Simulation summary

r²SCAN gives an O atom (bonded to 3 In and 1 Zn; 2.95 Å from the defect) at interstitial H (charge +1; as a hydroxyl; nearest metals Zn at 2.5 Å, Ga at 2.7 Å, In at 2.8 Å, Zn at 2.9 Å and Zn at 3.0 Å) in a-InGaZnO4 at a low density of 5.53 g/cm³ (remark: not checked against measurements; a learned potential made the glass; without the cell's charged background, about 0.2 eV higher per unit of positive charge; with the core hole its sign may differ) a ΔEB(O 1s, initial state) with respect to the pristine-film O average of 0.09 eV and a ΔEB(O 1s, initial state) with respect to the same site in the defect-free cell of 0.17 eV.